- gaseous AlHEt2⁺, doublet, cation of: diethylhydridoaluminium: ωB97X-D3(BJ) lowest Hirshfeld spin population on one ethyl ligand 0.08, highest Hirshfeld spin population on one ethyl ligand 0.76